First-principles data

| Crystal | Symmetry | System | Functional | Computed E_gap [eV] | observed |
|---|---|---|---|---|---|
| MnIrZrMg | F-43m | - | MS2 | 0.00 | - |
| IrTi2Si3 | P4/mmm | on the lattice of Ru2IrSi3 | r2SCAN meta-GGA | 0.00 | - |
| ZrCaP | P4/nmm | - | HSE06 hybrid DFT | 0.00 | - |
| BiTa2K3O9 | P-3m1 | +2.25% biaxial strain in the (0001) plane, other dimensions held | WC | 1.11 | - |
| gallium sesquioxide (Ga2O3) | Ia-3 | at 6 GPa | M08-HX | 8.17 | Ga2O3 (C2/m) at ambient pressure: band gap = 4.9 eV (bulk) |
| AlCuSeS | Pm | - | r2SCAN meta-GGA | 2.89 | - |
| ZnMg5O6 | P-3m1 | - | revM11 | 11.49 | - |
| Al3CuLa | I4mm | - | HSE06 hybrid DFT | 0.00 | - |
| TaSc2LiO6 | R3 | - | HSE06 hybrid DFT | 6.00 | - |
| L12 CoNi3 | Pm-3m | - | TPSS | 0.00 | - |
| Be2Si2PBi3 | C2 | - | HSE12s | 0.73 | - |
| NiMnTe4 | P2/m | - | HSE06 hybrid DFT | 0.00 | - |